Simulation summary

DFT-r2SCAN gives AlPt2Ga (I4/mmm) an E_form of -0.7 eV/atom.

BEEF-vdW predicts that AuBa2BrO2 (R-3m) has an E_form of -2.2 eV/atom.

DFT-PBEsol gives SrCu2O2 (I41/amd) an E_form of -1.4 eV/atom.

PET-OMat-S (machine-learned potential) predicts that CdGeK2Se4 (I-42m) has an E_form of -0.8 eV/atom.

DFT-PBEsol predicts that LiNaSbTl (R3m) (remark: doubtful: it relaxed to a cell whose proportions differ from the given one's by over 8%) has an E_form of -0.3 eV/atom.

SevenNet-l3i5 (machine-learned potential) gives GaO2Pd (P6_3/mmc) an E_form of -1.2 eV/atom.

DFT-PBEsol gives AlCTaTi (P-6m2) an E_form of -0.7 eV/atom.

SevenNet-0 (machine-learned potential) predicts that Ca2N2Sr (P-3m1) has an E_form of -0.7 eV/atom.

DFT (LDA) gives Cd2O3Sr (P-3m1) an E_form of -1.8 eV/atom.

WC predicts that HfN2Zr3 (Amm2) (remark: doubtful: it includes the strain energy of another functional's geometry) has an E_form of -1.4 eV/atom.

DFT-PBEsol predicts that C2GeHf4P (P-6m2) has an E_form of -1.0 eV/atom.

BEEF-vdW predicts that Cu3PtTa2 (R-3m) (remark: doubtful: it includes the strain energy of another functional's geometry) has an E_form of 0.0 eV/atom.

DFT (LDA) predicts that FeIr7 (Fm-3m) (remark: not the ground state; doubtful: it includes the strain energy of another functional's geometry) has an E_form of 0.0 eV/atom.

DFT-HSE06 gives CuIn5 (P-3m1) an E_form of 0.0 eV/atom.

PET-OMAD-S (machine-learned potential) predicts that HfPb8Zr3 (Cm) has an E_form of -0.1 eV/atom.

DFT-HSE06 gives Br4K2Te (I4/mmm) (remark: doubtful: it includes the strain energy of another functional's geometry) an E_form of -1.3 eV/atom.

DFT (LDA) predicts that S2SeSn4Te (C2/m) has an E_form of -0.4 eV/atom.

DFT-PBEsol predicts that BaBi10Sr (C2/m) has an E_form of -0.3 eV/atom.

DFT-r2SCAN gives PbSi3Ge4 (P3m1) an E_form of 0.2 eV/atom.

DFT-PBEsol gives Ca2N2Ru (I4/mmm) an E_form of -0.6 eV/atom.

PET-OMat-S (machine-learned potential) predicts that K2ThCl4IBr (Cm) has an E_form of -2.1 eV/atom.

SCAN predicts that CuTa (P4/nmm) (remark: doubtful: it includes the strain energy of another functional's geometry) has an E_form of 0.2 eV/atom.

r2SCAN+SOC gives MgRuGa (Cmcm) an E_form of -0.3 eV/atom.

DFT (LDA) predicts that Ga2NiS4 (C2/m) (remark: doubtful: it includes the strain energy of another functional's geometry) has an E_form of -0.6 eV/atom.